First-principles data

[diffusion Monte Carlo on cohesion (with LDA's fixed nodes, against r²SCAN)] magnesium metasilicate perovskite: correction by diffusion Monte Carlo to the cohesive energy = -0.01 eV per atom
[diffusion Monte Carlo on cohesion (with LDA's fixed nodes, against r²SCAN+rVV10)] beryllium telluride [F-43m, no. 216]: correction by diffusion Monte Carlo to the cohesive energy = -0.26 eV per atom
[diffusion Monte Carlo on cohesion (with LDA's fixed nodes, against r²SCAN+rVV10)] zinc-blende AlP [F-43m]: correction by diffusion Monte Carlo to the cohesive energy = -0.17 eV per atom
[diffusion Monte Carlo on cohesion (with LDA's fixed nodes, against r²SCAN)] Ca2ZrSi4O12 [P21/m]: correction by diffusion Monte Carlo to the cohesive energy = 0.04 eV per atom
[diffusion Monte Carlo on cohesion (with LDA's fixed nodes, against r²SCAN)] barium oxychloride [P6_3mc, no. 186]: correction by diffusion Monte Carlo to the cohesive energy = -0.05 eV per atom
[diffusion Monte Carlo on cohesion (with LDA's fixed nodes, against r²SCAN)] gamma-tellurium dioxide: correction by diffusion Monte Carlo to the cohesive energy = -0.22 eV per atom
[diffusion Monte Carlo on cohesion (with LDA's fixed nodes, against r²SCAN)] Na4B2O5 [C2/c, no. 15]: correction by diffusion Monte Carlo to the cohesive energy = 0.00 eV per atom
[diffusion Monte Carlo on cohesion (with LDA's fixed nodes, against r²SCAN)] orthorhombic calcium zirconate [Pnma, no. 62]: correction by diffusion Monte Carlo to the cohesive energy = -0.08 eV per atom
[diffusion Monte Carlo on cohesion (with LDA's fixed nodes, against r²SCAN+rVV10)] SbHPOCl3F6 [Pnma]: correction by diffusion Monte Carlo to the cohesive energy = -0.13 eV per atom
[diffusion Monte Carlo on cohesion (with LDA's fixed nodes, against r²SCAN)] CaAl2Se2S2 [Cccm, no. 66]: correction by diffusion Monte Carlo to the cohesive energy = 0.01 eV per atom
[diffusion Monte Carlo on cohesion (with LDA's fixed nodes, against r²SCAN+rVV10)] mazorite (barium phosphate): correction by diffusion Monte Carlo to the cohesive energy = -0.17 eV per atom
[diffusion Monte Carlo on cohesion (with LDA's fixed nodes, against r²SCAN)] Ca2(CO3)F2 [Pbcn, no. 60]: correction by diffusion Monte Carlo to the cohesive energy = -0.09 eV per atom